| Formula | Space group | Theory | Formation energy [eV per atom] |
|---|---|---|---|
| AgF$_{4}$Lu | P$\bar{1}$ | hybrid DFT (HSE06) | -3.17 |
| Ba$_{2}$O$_{9}$Ti$_{5}$ | Pmm2 | r²SCAN+U | -3.08 |